Calculated properties

Q: What does PBEsol give for the (10-10) surface plane of kotulskite (palladium monotelluride) (space group P6_3/mmc) (thickness t = 3.6 Å)?
A: The WF is 4.7 eV.

Task: estimate the r2SCAN result for a (100) surface slab of SrScIn (thickness ≈ 7 Å, indices referred to the ordered cell, Al substituted for the outermost In).
Answer: WF 3.3 eV

Task: estimate the r2SCAN result for the (010) surface of ZrCoSi (space group P21/m) (7.5 Å film).
Answer: WF 4.2 eV

Task: estimate the r²SCAN+D3(BJ) result for a nanosheet of ordered PtSe1.5Te0.5 (space group P2_1/m) (thickness of 3 layers).
Answer: WF 5.0 eV

Task: estimate the HSE06 result for the (100) surface plane of Nb3MoRu2 (space group Cmmm) (thickness t = 8.9 Å).
Answer: WF 4.6 eV

Task: estimate the PBEsol result for the (11-20) surface plane of ordered Zr0.5Ti0.5As (space group R3m) (thickness t = 7.3 Å).
Answer: WF 4.2 eV

Q: What does HSE06 give for the (11-20) surface plane of BaIr2PdGa4 (space group R-3m) (thickness t = 6.4 Å)?
A: The WF is 3.8 eV.

Q: What does BEEF-vdW give for the (110) surface plane of Ti2TaRh3 (space group P4/mmm) (thickness t = 6.2 Å)?
A: The WF is 4.4 eV.

Task: estimate the rev-vdW-DF2 result for the (100) surface plane of ScHfSn (space group P4/nmm) (thickness t = 12.5 Å).
Answer: WF 3.9 eV

Q: What does PBEsol give for the (110) surface plane of HfMnIr2 (space group Fm-3m) (thickness t = 8.9 Å)?
A: The WF is 4.5 eV.

Task: estimate the HSE06 result for the (010) surface plane of La3Ru2Cu4 (space group C2/m) (thickness t = 6.3 Å).
Answer: WF 3.3 eV

Task: estimate the PBEsol result for the (101) surface plane of InGa2Te4 (space group I-42m) (thickness t = 16.3 Å).
Answer: WF 5.0 eV

Task: estimate the r2SCAN result for the (100) surface plane of Y3Pt (space group Pnma) (thickness t = 10.5 Å).
Answer: WF 2.7 eV

Q: What does HSE06 give for a (100) surface slab of HfZrMo (thickness ~8 Å, Sc replacing the outermost Zr atoms)?
A: The WF is 3.1 eV.

Q: What does HSE06 give for the (10-10) surface of Ba2Pt4InSn (space group P-3m1) (8.0 Å film)?
A: The WF is 3.4 eV.

Task: estimate the r2SCAN result for the (11-20) surface of LaNiSi2 (space group R-3m) (7.8 Å film).
Answer: WF 3.6 eV

Task: estimate the HSE06 result for the (10-10) surface plane of FeCo3 (space group P-3m1) (thickness t = 8.5 Å) (remark: doubtful).
Answer: WF 4.5 eV

Task: estimate the TM result for the (0001) surface plane of Au2Sb (space group P6_3/mmc) (thickness t = 12.8 Å).
Answer: WF 4.6 eV

Q: What does HSE06 give for the (010) surface plane of V3Mo3Al (space group P-1) (thickness t = 11.3 Å)?
A: The WF is 4.1 eV.

Task: estimate the r2SCAN result for a (001) surface slab of LaRuSn (film thickness ~10 Å, plane indexed on the ordered lattice).
Answer: WF 2.8 eV

Q: What does HSE06 give for the (11-20) surface of TaCu2 (space group P6/mmm) (8.4 Å film)?
A: The WF is 5.0 eV.

Task: estimate the PBEsol result for the (100) surface of Mg2Pd5Al (space group Pbam) (5.4 Å film).
Answer: WF 4.1 eV

Task: estimate the r2SCAN result for the (100) surface plane of LaSc2Ga4 (space group Immm) (thickness t = 4.1 Å).
Answer: WF 3.5 eV

Q: What does PBEsol give for the (110) surface plane of HfRhPdSn (space group F-43m) (thickness t = 4.6 Å)?
A: The WF is 4.2 eV.

Task: estimate the LDA result for the (110) surface of NiCu3 (space group P4/mmm) (7.1 Å film).
Answer: WF 5.0 eV

Q: What does r2SCAN give for the (100) surface plane of rutile-type ruthenium dioxide (thickness t = 6.7 Å)?
A: The WF is 5.8 eV.
In experiments on RuO2 (tetragonal, P42/mnm), the work function is 5.2 eV.

Q: What does PBEsol give for the (100) surface of TiBi2 (space group Fddd) (7.2 Å film)?
A: The WF is 4.2 eV.

Task: estimate the HSE06 result for the (010) surface plane of La5YAs6 (space group C2/m) (thickness t = 19.3 Å).
Answer: WF 3.4 eV

Q: What does r2SCAN give for the (11-20) surface plane of Ta3W3Mo (space group R3m) (thickness t = 9.0 Å)?
A: The WF is 4.8 eV.

Q: What does HSE06 give for the (001) surface plane of TaNb2Mo3 (space group Pmma) (thickness t = 9.6 Å)?
A: The WF is 3.7 eV.

Q: What does LDA give for the (110) surface of IrRh4 (space group I4/m) (8.5 Å film)?
A: The WF is 4.7 eV.

Task: estimate the PBEsol result for the (10-10) surface plane of C14 Laves phase BaMg2 (thickness t = 17.0 Å).
Answer: WF 2.5 eV